According to r2SCAN meta-GGA, neutral interstitial H in NbRhPtZn [No. 119] (supercell size: 32 atoms) has a density of states within about 0.4 eV of the Fermi level of 0.471 states/eV per atom.
According to HSE06 hybrid DFT, ScCu₂O₄ [No. 15] has a density of states within about 0.4 eV of the Fermi level of 0.000 states/eV per atom and a largest spin moment on one atom of 0.703 μB.
According to HSE12, Co₂ZnSi [No. 65] has a density of states within about 0.4 eV of the Fermi level of 0.289 states/eV per atom.
At the DFT (PBEsol) level, Cd substituting for Al in Pt4Pd3Al [C2/m] (1 in 4) shows a density of states within about 0.4 eV of the Fermi level of 1.008 states/eV per atom.
At the vdW-DF2 level, A15 Mo₃Si shows a density of states within about 0.4 eV of the Fermi level of 0.497 states/eV per atom.
According to BEEF-vdW, Ba₈Rh₃Ag [No. 166] has a density of states within about 0.4 eV of the Fermi level of 0.654 states/eV per atom.
At the BEEF-vdW level, neutral interstitial H in Sc₆RuP₂ [No. 157] (supercell size: 27 atoms) shows a density of states within about 0.4 eV of the Fermi level of 0.943 states/eV per atom.
According to HSE06 hybrid DFT, a neutral Zr-on-Fe antisite in ZrFe₄Al₈ [No. 139] (supercell size: 26 atoms) has a density of states within about 0.4 eV of the Fermi level of 0.321 states/eV per atom, a spin polarisation near the Fermi level of -10.05 %, a net spin moment of the cell of 12.52 μB and a largest spin moment on one atom of 2.452 μB.
According to DFT (PBEsol), a neutral Bi interstitial in Au3InSnBi [R3] (24-atom cell) (remark: doubtful: the cells may differ in a second way, such as a distortion that only some of them made, so their differences needn't come from the stated change) has a density of states within about 0.4 eV of the Fermi level of 0.392 states/eV per atom.
According to r2SCAN+D3(BJ), Se-site S (site 3 of 5) in Hf₄Se₅Te₃ [No. 156] (substituted fraction x = 1/15) (remark: doubtful: the average over energy may be far from the value at the Fermi level itself, and can even change the other way) has a density of states within about 0.4 eV of the Fermi level of 0.166 states/eV per atom.
According to HSE06 hybrid DFT, a neutral Ta monovacancy (site 1 of 3) in Ta₅NbW₆ [No. 71] (supercell size: 24 atoms) has a density of states within about 0.4 eV of the Fermi level of 0.698 states/eV per atom.
According to HISS, a neutral vanadium monovacancy (site 2 of 7) in V₁₅Co [No. 65] (supercell size: 32 atoms) has a density of states within about 0.4 eV of the Fermi level of 1.018 states/eV per atom.
At the r2SCAN+SOC level, Sb-site As (4-fold site) in Ca₂IrNi₄Sb₃ [No. 21] (substituted fraction x = 1/9) shows a density of states within about 0.4 eV of the Fermi level of 0.781 states/eV per atom.
According to HSE06 hybrid DFT, a neutral Te monovacancy (site 2 of 8) in W₂TiMoTe₈ [No. 156] (supercell size: 36 atoms) has a density of states within about 0.4 eV of the Fermi level of 0.215 states/eV per atom.
At the OFR2 level, a neutral Mo-on-W antisite (site 1 of 2) in NbW₂MoTe₈ [No. 156] (supercell size: 36 atoms) shows a density of states within about 0.4 eV of the Fermi level of 0.324 states/eV per atom.
At the HSE06 hybrid DFT level, Ca substituting for Y (next to 12 Ir, 1 Y and 3 Zr) in Y3ZrIr8 [Cm] (1 in 9) shows a density of states within about 0.4 eV of the Fermi level of 0.499 states/eV per atom.
According to DFT (PBEsol), Ge-site Al in Y₂AgGe₂ [No. 127] (substituted fraction x = 1/12) has a density of states within about 0.4 eV of the Fermi level of 0.492 states/eV per atom.
At the HSE06 hybrid DFT level, Cu-site Cr in L21 TiCu₂Al (substituted fraction x = 1/16) shows a density of states within about 0.4 eV of the Fermi level of 0.298 states/eV per atom.
At the r2SCAN+SOC level, a neutral As self-interstitial in InGa₃N₂As₂ [No. 6] (supercell size: 32 atoms) shows a density of states within about 0.4 eV of the Fermi level of 0.144 states/eV per atom.
At the OFR2 level, Ti-site Zr (next to 5 C and 1 N) in TiHfCN [No. 99] (substituted fraction x = 1/12) shows a density of states within about 0.4 eV of the Fermi level of 0.289 states/eV per atom.
According to rev-vdW-DF2, Zr₂VSe₆ [No. 148] has a density of states within about 0.4 eV of the Fermi level of 0.476 states/eV per atom, a spin polarisation near the Fermi level of 63.90 % and a largest spin moment on one atom of 1.207 μB.
At the HSE06 hybrid DFT level, Hf₁₀Ga₆C [No. 162] shows a density of states within about 0.4 eV of the Fermi level of 0.497 states/eV per atom.
According to WC, Rh-site Co in Mg₃Rh₃In [No. 166] (Co doping level: 16.7%) has a density of states within about 0.4 eV of the Fermi level of 0.489 states/eV per atom.
According to r2SCAN meta-GGA, Co-site Ca in B2 CoGa [No. 221] (substituted fraction x = 1/16) (remark: doubtful) has a density of states within about 0.4 eV of the Fermi level of 0.466 states/eV per atom, a spin polarisation near the Fermi level of 4.98 %, a net spin moment of the cell of 6.256 μB and a largest spin moment on one atom of 1.106 μB.